## InGaAl2O6 (space group No. 146)
r2SCAN results
theoretical smallest direct gap: 3.815 eV

## In3AlB2N6 (space group Cm)
LAK results
theoretical smallest direct gap: 1.124 eV

## Sr2GaTaO6 (space group I4/m), +0.5% biaxial strain in the (001) plane
LDA results
theoretical smallest direct gap: 3.970 eV

## Sn3BrI5 (space group No. 156)
r2SCAN+rVV10 results
theoretical smallest direct gap: 1.866 eV